A (10-10) slab of BaMo3Se3 (P63/m) (7.7 Å thick film) was studied in HSE06 (remark: doubtful: it includes the strain energy of another functional's geometry), where its surface energy γ equals 0.3 J/m2. Within HSE06, a (100) slab of Au2Ga2Y (P4/nmm) (6.4 Å thick film) is found to have a calculated VBM–CBM gap of 0.0 eV. Within r2SCAN+SOC, the (110) surface of TiAu2Zn2 (Cmcm) (8.2 Å film) is found to have a surface energy γ of 1.4 J/m2. Within r²SCAN, a (010) slab of Ag2GeSr2 (C2/c) (11.9 Å thick film) is found to have a ⟨dNN⟩ of 2.917 Å, a slab thickness between the outermost nuclei of 10.81 Å and a smallest interatomic separation of 2.639 Å. Within r²SCAN, a (11-20) slab of Co2Ga4IrNi (R-3m) (6.2 Å thick film) is found to have a ⟨dNN⟩ of 2.474 Å, a slab thickness between the outermost nuclei of 4.394 Å and a smallest interatomic separation of 2.430 Å. Within HSE06, a Cu_Ag center in AgCRuY2 (P4/mmm) (1 out of 6) is found to have a substitutional energy of 0.3 eV. Within TM, a Ta_Zr center (next to 3 Bi, 3 Ga and 2 Zr) in Bi3Ga3Zr10 (P-62m) (doped with 5% tantalum) is found to have a near-Fermi-level density of states (DOS, window half-width ≈ 0.4 eV) of 0.648 states/eV per atom. Within r2SCAN+rVV10, a 2D sheet of S9SeSn4Ti (Cm) (1-layer slab) is found to have a cleavage energy of 0.3 J/m2. An In_Al center in AlGa3Sb4 (Pm) (1 out of 4) was studied in PBEsol, where its substitutional energy equals 0.2 eV. A neutral V_Pt center (4-fold site) in AlCaPt2Si (P4/nmm) (30-atom supercell) was studied in PBEsol, where its near-Fermi-level density of states (DOS, window half-width ≈ 0.4 eV) equals 0.498 states/eV per atom. Within BLYP, a (100) slab of Ag3Pd (Pmmn) (11.6 Å thick film) is found to have an E_vac − EF of 4.3 eV. YBiSb4O8BrCl (I4mm) was studied in HSE06 (remark: doubtful: it includes the strain energy of another functional's geometry), where its energy relative to the composition-weighted average of Bi2Sb4O8BrCl and Y2Sb4O8BrCl in their I4/mmm forms equals 3.560 meV per atom.